Computed values

CAM-B3LYP gives Y2Zr2S7 (Fd-3m) a calculated smallest direct gap of 4.451 eV.

M06-2X gives PoSe2 (R-3m) a calculated smallest direct gap of 3.020 eV.

hybrid DFT (HSE06) predicts that tetragonal Ag₂Li₂TiS₄ (I4̄2m) (+2% [001] uniaxial strain, lateral dimensions fixed) has a calculated smallest direct gap of 3.253 eV and a median energy of the optical transitions of 5.964 eV.

B3LYP gives tetragonal MgHg₄Se₂Te₃ (I4̄m2) a calculated smallest direct gap of 0.510 eV.

hybrid DFT (HSE06) predicts that orthorhombic Mg₂Cd₂ZnSe₅ (Imm2) has a calculated smallest direct gap of 2.434 eV.

DFT (LDA) gives cubic tetrafluorogermane (GeF₄) (I4̄3m) a calculated smallest direct gap of 5.103 eV.

GLLB-SC predicts that NaLi2Rh3S6 (R-3) has a calculated smallest direct gap of 1.899 eV.

r2SCANh gives α-Bi₂SeO₅ a calculated smallest direct gap of 4.047 eV.

HSEsol gives tetragonal lead zirconate titanate 50/50 (Pb₂ZrTiO₆) (P4mm) a calculated smallest direct gap of 3.326 eV.

r2SCAN+D3(BJ) predicts that LiH3O2 (C2/m) (-1.5% biaxial strain in the (001) plane) has a calculated smallest direct gap of 5.918 eV.

AM05 gives tetragonal CaAgTeF (P4/nmm) (+1% [001] uniaxial strain, lateral dimensions fixed) a calculated smallest direct gap of 1.207 eV.

DFT (LDA) gives Mg4SSe2Te (C222) (+1.6% uniaxial strain along [001], other dimensions held) a calculated smallest direct gap of 2.238 eV.

hybrid DFT (HSE06) predicts that rhombohedral Mg₂LuSbO₆ (R3) (at the lattice parameters of Mg₂ScSbO₆) has a calculated smallest direct gap of 5.715 eV and a hole mass (harmonic mean over directions) of 2.655 m_e.

DFT (r2SCAN) gives rhombohedral LiCo₂IO₆ (R3) (ε_biax = -0.75% in the (101̄0) plane) a calculated smallest direct gap of 1.156 eV.

evGW@r2SCAN gives Na2CO3 (P63/mmc) (-1.5% biaxial strain in the (0001) plane) a calculated smallest direct gap of 7.188 eV.

evGW0@r2SCAN predicts that orthorhombic aluminum orthoniobate (AlNbO₄) (P2₁2₁2) (ε_biax = +1% in the (100) plane) has a calculated smallest direct gap of 4.427 eV.

HSE06+D3 gives hexagonal OsN₃O₃Br (P6₃mc) a calculated smallest direct gap of 2.158 eV.

TASK predicts that orthorhombic Y₅Ga₃N₈ (C222) (at the lattice parameters of Sc₅Ga₃N₈) has a calculated smallest direct gap of 1.575 eV.

HLE17 gives monoclinic In₂HfSiO₇ (Cm) (+0.8% axial strain in the [001] direction) a calculated smallest direct gap of 3.757 eV.

AM05 gives monoclinic CaSiP₂O₈ (C2/c) a calculated smallest direct gap of 6.112 eV.

hybrid DFT (HSE06) gives GeSe2 (C2/c) (on the lattice of SiSe2) a calculated smallest direct gap of 1.111 eV. Measurements on unstrained GeSe2 (P21/c) find a band gap of 2.5 eV (crystalline).

HSE06+D3(BJ) gives monoclinic C₈H₆N₂S₆ (P2₁/c) (at a pressure of 0.5 GPa) a calculated smallest direct gap of 1.297 eV and a hole mass (harmonic mean over directions) of 0.973 m_e.

r2SCAN+D4 predicts that triclinic C₁₄H₁₄Cl₂CdN₂O (P1̄) has a calculated smallest direct gap of 2.228 eV.

hybrid DFT (HSE06) predicts that tetragonal LiBa₄TaNb₂O₁₂ (I4/mmm) has a calculated smallest direct gap of 4.188 eV.